Formula	System	Functional	Remark	O 1s XPS binding energy shift (initial-state approximation) referenced to the mean of all O sites in the defect-free film [eV]	O 1s binding energy shift in the initial-state approximation, relative to the same atom without the defect [eV]
non-crystalline In–Ga–Zn oxide with [In]:[Ga]:[Zn] = 10:1:1	O atom (bonded to 2 In and 1 Ga; 3.38 Å from the defect) at interstitial H (charge -1; as H on metal; nearest metals In at 1.8 Å, In at 2.8 Å, Zn at 2.9 Å, Ga at 3.2 Å and In at 3.2 Å)	r²SCAN	not checked against measurements; a learned potential made the glass; usually not the lowest form at this charge; includes a lasting rearrangement of the glass; without the cell's charged background, about 0.2 eV higher per unit of positive charge; with the core hole its sign may differ	-0.11	-0.19
amorphous gallium zinc oxide with an atomic Ga:Zn ratio of 1:1	O atom (bonded to 2 Ga and 2 Zn; to 2 Ga and 1 Zn without the defect; 2.90 Å from the defect) at interstitial H (charge +1; as a hydroxyl; nearest metals Zn at 2.5 Å, Ga at 2.5 Å, Zn at 2.5 Å, Zn at 2.6 Å and Ga at 2.8 Å)	r²SCAN	not checked against measurements; a learned potential made the glass; includes a lasting rearrangement of the glass; without the cell's charged background, about 0.2 eV higher per unit of positive charge; with the core hole its sign may differ	0.84	0.41